DFT (PBEsol) predicts that neutral Ge<sub>Si</sub> in orthorhombic GeSi (#36) (biaxially strained by +2.4% in the (10-10) plane, supercell of 32 atoms, germanium-rich) has a defect formation energy of 0.02 eV.
rVV10 gives neutral S<sub>Sb</sub> in rhombohedral MnS<sub>3</sub>Sb (#148) (pure-element reservoirs, 30-atom supercell) a defect formation energy of 1.14 eV.